Task: estimate the PBEsol+U result for MnPS3 (space group P-31m).
Answer: highest polar longitudinal frequency 588 cm-1

Q: What does hybrid DFT (HSE06) give for holes in SmMgIn (space group P-62m)?
A: The Seebeck coefficient at 600 K (doping 1e+18 per cm³) is -18 μV/K, the Seebeck coefficient at 600 K (doping 1e+19 per cm³) is -18 μV/K, the Seebeck coefficient at 600 K (doping 1e+20 per cm³) is -17 μV/K and the Seebeck coefficient at 600 K (doping 1e+21 per cm³) is 34 μV/K.

Q: What does DFT (r2SCAN) give for ordered Hg₀.₂₅Zn₀.₇₅S (space group P-43m)?
A: The rms displacement along one axis at 0 K (Hg) is 0.043 Å, the rms displacement along one axis at 0 K (Zn) is 0.048 Å and the rms displacement along one axis at 0 K (S) is 0.050 Å.

Q: What does r²SCAN and HSE06 give for Na3Gd(CO3)3 (space group Ama2)?
A: The largest longitudinal e is 0.24 C/m², the largest longitudinal d is 3.5 pC/N, the largest shear d is 6.2 pC/N, the size of hydrostatic d is 0.5 pC/N, the largest longitudinal g is 56.5 mV m/N and the largest thickness coupling k2 is 0.8 %.

Task: estimate the DFT (r2SCAN) result for α-Al2O3 (space group R-3c).
Answer: static dielectric constant 9.9
In experiments on it, the static permittivity is 9 (ceramic, 95% density).

Task: estimate the r²SCAN + spin-orbit coupling result for Sr₈Cu₃In₄N₅ (space group Immm) (remark: The undoped crystal's own electrons and holes change the coefficient by 10 μV/K or more up to 10²⁰ per cm³ at 300 K, up to 10²⁰ at 600 K and up to 10²¹ at 900 K, and the second set's often at heavier doping and lower temperature too. Those values, of which some even have their sign reversed, hang on the overlap, and on giving electrons and holes the same relaxation time. r2SCAN can close a real gap).
Answer: undoped Seebeck coefficient (c, 300 K) 69 μV/K, undoped Seebeck coefficient (c, 600 K) 53 μV/K and undoped Seebeck coefficient (c, 900 K) 17 μV/K

Q: What does DFT (r2SCAN) give for MgHf₃N₄ (space group Pm-3m)?
A: The rms displacement along one axis at 298 K (Mg) is 0.065 Å, the rms displacement along one axis at 298 K (Hf) is 0.049 Å and the rms displacement along one axis at 298 K (N) is 0.058 Å.

Q: What does r²SCAN + spin-orbit coupling give for low-temperature monoclinic BaBiO₃ (space group P2₁/c) (remark: The undoped crystal's own electrons and holes change the coefficient by 10 μV/K or more up to 10¹⁸ per cm³ at 300 K, up to 10²⁰ at 600 K and up to 10²⁰ at 900 K, and the second set's often at heavier doping and lower temperature too. Those values, of which some even have their sign reversed, hang on the gap, and on giving electrons and holes the same relaxation time. r2SCAN usually makes a gap too narrow. HSE06 gives these bands a gap of 0.60 eV)?
A: The undoped conductivity over relaxation time (best conducting, 300 K) is 0.060 ×10¹⁸ per Ω m s, the undoped conductivity over relaxation time (best conducting, 600 K) is 1.4 ×10¹⁸ per Ω m s, the undoped conductivity over relaxation time (best conducting, 900 K) is 4.9 ×10¹⁸ per Ω m s, the undoped conductivity over relaxation time (second, 300 K) is 0.042 ×10¹⁸ per Ω m s, the undoped conductivity over relaxation time (second, 600 K) is 1.0 ×10¹⁸ per Ω m s and the undoped conductivity over relaxation time (second, 900 K) is 3.8 ×10¹⁸ per Ω m s.